compound & symmetry & case & method & remark & result \\
\hline
reaction Hf(cyclo[CCHCHCHCH])CpCl2* → HfCpCl2* + cyclo[CCHCHCHCH]* on Si-terminated HfSi(210) (axes b < c < a) & - & - & harmonic transition-state theory on r²SCAN+rVV10//rev-vdW-DF2 & the same calculation in rev-vdW-DF2 missed its lab check on barriers; no saddle was found on the path & log10 k$_b$ (s⁻¹ per site, unit coverages) at 300 °C 1.2 \\
bare (111) surface of Cu$_2$O & - & ordered monolayer of the carboxylic acid C12H25NO2 (R-COOH → RCOO* + H*, R = 11-aminoundecyl, H* on a surface anion) & BEEF-vdW on rev-vdW-DF2 geometries & this kind of calculation missed its lab check; a non-stoichiometric surface may be more stable; at one density or more, not every molecule is bonded to the surface; at one density or more, protons moved, so the layer isn't quite the equation's product; at one density or more, includes a rearrangement of the surface & grafting density that minimizes the energy per molecule (candidates 3.23 and 4.84) 3.23 molecules/nm² \\
OH-covered bixbyite Y$_2$O$_3$(111), bridging OH site density 3.1 per nm² & - & reaction O-H* + WF6 → O-WF5* + HF (first ligand exchange), in-plane supercell area 1.94 nm² & transition-state theory on ωB97M-V//r²SCAN+rVV10 & r2SCAN+rVV10 missed its lab check on barriers; a higher saddle may lie on the way; a more strongly bound state lies off this path; other bonds change too & base-10 logarithm of the rate constant (s⁻¹) at 100 °C, with the adsorbed state as the initial state -10.2; base-10 logarithm of the rate constant (s⁻¹) at 200 °C, with the adsorbed state as the initial state -5.4; base-10 logarithm of the rate constant (s⁻¹) at 300 °C, with the adsorbed state as the initial state -2.2; base-10 logarithm of the rate constant (s⁻¹) at 400 °C, with the adsorbed state as the initial state -0.1 \\
ordered Hf$_{0.5}$Zr$_{0.5}$O$_2$ & Pc & $\mathrm{Sr_{Hf}}$–$\mathrm{C_{O}}$ center, polar ortho. phase, Hf and Zr (001) planes stacked alternately, O site of coordination number 3, net charge -1, C1 defect symmetry & DFT (r2SCAN) & - & C–O bond length at the defect 1.466 Å; total spin magnetic moment 1 μB \\